compound, space group, case, theory, electron affinity [eV]
Ba8Sb4H2O, I4/mmm, "(001) surface, ending in Ba over Sb, from the bulk band edges", r2SCAN+rVV10, 2.6